First-principles data

When a surface Mo atom (bonded to 2 H and 10 Mo; 0.1 Å above the adsorbate-free surface's top heavy atom) beside reacted SiH3(NMe2) (split into C2H6NSi (on Mo) and 3 × H (on Mo)) on adsorbate-free Mo (110) facet (areal coverage of 0.89 per square nanometer) is calculated with r2SCAN+rVV10 (remark: other products may be lower), the molybdenum–hydrogen bond length is 2.12 Å, the length of the shortest molybdenum–molybdenum bond is 2.72 Å and the upper end of the Mo–Mo bond-length range is 3.16 Å.